Simulation summary

When LiCl·H2O (Pmma, #51) is calculated with r2SCAN+rVV10, the shear modulus μ is 16 GPa and the tensile modulus is 41 GPa.
We ran r2SCAN+U+rVV10 on CuCrO4 (P21/m) and found that its shear modulus μ is 38 GPa and its tensile modulus is 96 GPa.
We ran r²SCAN on LaAcB4C2 (R-3m, #166) and found that its shear modulus μ is 99 GPa and its tensile modulus is 238 GPa.
When Ba6In2O8(O2) (I4/m, #87) is calculated with r²SCAN, the shear modulus μ is 26 GPa and the tensile modulus is 69 GPa.
When ScHfP2 (P4/nmm, #129) is calculated with r2SCAN+rVV10, the shear modulus μ is 85 GPa and the tensile modulus is 210 GPa.
We ran r2SCAN+U+rVV10 on MnGa(AsF6)F6 (P1, #1) and found that its shear modulus μ is 16 GPa and its tensile modulus is 39 GPa.
We ran r²SCAN on Ba3Nb2VO9 (P63mc, #186) and found that its shear modulus μ is 75 GPa and its tensile modulus is 190 GPa.
When MgTi3Fe2Zn (Cmmm) is calculated with r²SCAN, the shear modulus μ is 56 GPa and the tensile modulus is 139 GPa.
When ThAgPO (P4/nmm, #129) is calculated with r²SCAN, the shear modulus μ is 66 GPa and the tensile modulus is 168 GPa.
We ran r²SCAN on Zn2Hf4N3 (P63/mmc) and found that its shear modulus μ is 119 GPa and its tensile modulus is 290 GPa.
When Pb4ZrTiO12 (Cmmm, #65) is calculated with r2SCAN+rVV10, the shear modulus μ is 69 GPa and the tensile modulus is 183 GPa.
When ordered ZrSe0.5S1.5 (Imm2, #44) is calculated with r2SCAN+rVV10, the shear modulus μ is 30 GPa and the tensile modulus is 73 GPa.
We ran r²SCAN on Li2TiN2 (Ibca, #73) and found that its shear modulus μ is 63 GPa and its tensile modulus is 157 GPa.
When Tm2ZrS5 (Pnma) is calculated with r2SCAN+rVV10, the shear modulus μ is 52 GPa and the tensile modulus is 132 GPa.
We ran r²SCAN on Gd8AgGa7O24 (P-1) and found that its shear modulus μ is 77 GPa and its tensile modulus is 203 GPa.
When BaHgO2 (P6322, #182) is calculated with r2SCAN+rVV10, the shear modulus μ is 17 GPa and the tensile modulus is 48 GPa.
When ordered Mg0.8Zn0.2Se (R3m, #160) is calculated with r2SCAN+rVV10, the shear modulus μ is 19 GPa and the tensile modulus is 50 GPa.
We ran r²SCAN on LiCuGaAlS4 (I-4, #82) and found that its shear modulus μ is 31 GPa and its tensile modulus is 81 GPa.
We ran r2SCAN+U+rVV10 on Pb2Mn5O12 (C2/m) and found that its shear modulus μ is 34 GPa and its tensile modulus is 90 GPa.
When HgNi15TiSi7O32 (Cm) is calculated with r2SCAN+U, the shear modulus μ is 91 GPa and the tensile modulus is 237 GPa.
We ran r²SCAN on Co2Ni5Al (P4/mmm, #123) and found that its shear modulus μ is 96 GPa and its tensile modulus is 249 GPa.
When Zn4GaAlAs2Se4 (Pmm2, #25) is calculated with r²SCAN, the shear modulus μ is 34 GPa and the tensile modulus is 88 GPa.
We ran r²SCAN on CsTa9GaTe4 (P4/mmm, #123) and found that its shear modulus μ is 30 GPa and its tensile modulus is 76 GPa.
When Pb2TeO5 (C2/c, #15) is calculated with r2SCAN+rVV10, the shear modulus μ is 37 GPa and the tensile modulus is 97 GPa.
When HfTiBC (Cmcm, #63) is calculated with r²SCAN, the shear modulus μ is 187 GPa and the tensile modulus is 441 GPa.
We ran r2SCAN+rVV10 on Sr16Ge3As2Te7 (P1, #1) and found that its shear modulus μ is 22 GPa and its tensile modulus is 55 GPa.
We ran r²SCAN on Ba2U2O7 (Fd-3m) and found that its shear modulus μ is 58 GPa and its tensile modulus is 149 GPa.
We ran r²SCAN on Ba3Cu2In2O5Se2 (I4/mmm, #139) and found that its shear modulus μ is 36 GPa and its tensile modulus is 95 GPa.
When KHf2N3 (P63/mmc) is calculated with r²SCAN, the shear modulus μ is 86 GPa and the tensile modulus is 216 GPa.
We ran r²SCAN on Ti9In4C6 (P63/mmc) and found that its shear modulus μ is 100 GPa and its tensile modulus is 246 GPa.
We ran r²SCAN on Y2MgGeO6 (P21/c) and found that its shear modulus μ is 100 GPa and its tensile modulus is 254 GPa.
When CuW2N3 (P-6m2) is calculated with r²SCAN, the shear modulus μ is 112 GPa and the tensile modulus is 300 GPa.